Formula  Symmetry  Case  Functional  Remark  Energy relative to the P2/m order with 46% unlike pairs [meV/atom]
K2SnHfSe4  Imma  -  rSCAN  doubtful: it includes the strain energy of another functional's geometry  16.92
Tl2YBiS4  Cmmm  P2/m configuration, 62% heteroatomic pairs  HSE06  doubtful: it includes the strain energy of another functional's geometry  339.7
Na2TlInBr4  P2/m  P2/m configuration, 62% heteroatomic pairs  PBEsol  -  23.60
Sc4PAsBi2  Cmmm  P2/m configuration, 62% heteroatomic pairs  r2SCAN  -  106.9
Y4SnPTe2  Cmmm  P2/m order with 62% unlike pairs  LDA  doubtful: it includes the strain energy of another functional's geometry  36.12